| Formula | Case | Theory | Remark | Transition level above valence band of monoclinic HfO2 (+2/+1) [eV] | Transition level above valence band of monoclinic HfO2 (+1/0) [eV] |
|---|---|---|---|---|---|
| O vacancy near the interface of the (001) face of monoclinic HfO$_{2}$ on amorphous SiO$_{2}$ | interface 2, 0.8 Å deep in the monoclinic HfO$_{2}$ | TASK | one site in one model; a metastable level in HSE06; the defect moves or rebonds away from this site; the same calculation in HSE06 missed its lab check | 4.14 | 4.07 |